We ran r2SCAN+D3(BJ) on InPS$_3$ (Cmc2$_1$) and found that its formation energy from the elements is -0.44 eV/atom.